r²SCAN run on IrPd2Pt3 (C2/m) finished: states at Fermi level with spin-orbit coupling = 1.45 per eV per atom
r²SCAN run on tantalum nickel boride Ta4NiB (P4/mcc) finished: states at Fermi level with spin-orbit coupling = 0.45 per eV per atom, cohesive energy with spin-orbit coupling = 7.21 eV/atom
r²SCAN run on magnesium iridium palladium germanide Mg4IrPdGe2 (P-6m2) finished: states at Fermi level with spin-orbit coupling = 0.17 per eV per atom
r²SCAN run on Cu3Au4Ga2 intermetallic (C2/m) finished: states at Fermi level with spin-orbit coupling = 0.29 per eV per atom
r²SCAN run on neodymium ytterbium sulfide NdYbS3 (Cmcm) finished: states at Fermi level with spin-orbit coupling = 0.24 per eV per atom
r²SCAN run on Sc2NiPt intermetallic (P4/mmm) finished: states at Fermi level with spin-orbit coupling = 0.61 per eV per atom, cohesive energy with spin-orbit coupling = 5.32 eV/atom
r²SCAN run on Ni8Pt intermetallic (I4/mmm) finished: states at Fermi level with spin-orbit coupling = 1.21 per eV per atom, cohesive energy with spin-orbit coupling = 4.66 eV/atom
r²SCAN run on magnesium rhodium iridium boride Mg2Rh3Ir3B4 (Pm) finished: states at Fermi level with spin-orbit coupling = 0.18 per eV per atom, cohesive energy with spin-orbit coupling = 5.74 eV/atom
r²SCAN run on Ti4Bi3 intermetallic (I-43d) finished: states at Fermi level with spin-orbit coupling = 0.55 per eV per atom
r²SCAN run on TaFeSi2 (Immm) finished: states at Fermi level with spin-orbit coupling = 0.37 per eV per atom, cohesive energy with spin-orbit coupling = 5.78 eV/atom
r²SCAN run on Ca2IrBiN (P4/mmm) finished: states at Fermi level with spin-orbit coupling = 0.47 per eV per atom
r²SCAN run on calcium iridium boride CaIrB (P-6m2) finished: states at Fermi level with spin-orbit coupling = 0.40 per eV per atom, cohesive energy with spin-orbit coupling = 5.48 eV/atom